Simulation summary

r2SCAN predicts that an O atom (bonded to 2 In and 1 Zn; to 2 In and 1 Ga without the defect; 1.48 Å from the defect) at interstitial H (charge +1; as a hydroxyl; nearest metals Ga at 2.3 Å, Zn at 2.6 Å, In at 2.8 Å, In at 2.9 Å and In at 3.0 Å) in glassy InGaZnO4 (remark: not checked against measurements; a learned potential made the glass; includes a lasting rearrangement of the glass; without the cell's charged background, about 0.2 eV higher per unit of positive charge; with the core hole its sign may differ) has an initial-state chemical shift of the O 1s binding energy from its mean in the defect-free film of -0.45 eV and a defect-induced initial-state shift in the O 1s binding energy of the same atom of -0.34 eV.